DFT results

r²SCAN+rVV10 predicts that a film of orthorhombic GeS(100) on trigonal TiS₂(0001) has a work of separation of 0.36 J/m², a shortest distance across the interface of 3.14 Å and an interface dipole barrier of -0.98 eV.

r2SCAN meta-GGA predicts that Si(110) covered by GdSi₂, with segregated Sb has an interfacial energy γ of 0.58 J/m².

r²SCAN+rVV10 with HSE06 band edges predicts that a film of In(101) on GaPO₄(01−12) (berlinite structure) has a Schottky barrier to the conduction band of 1.86 eV.

r²SCAN+rVV10 with HSE06 band edges predicts that tetragonal WSi₂(101) deposited on orthorhombic SrN₆(011) (remark: this method failed a lab check: a barrier's change between two metals on one substrate) has a Schottky barrier to the conduction band of 1.59 eV and a Schottky barrier to the valence band of 3.33 eV.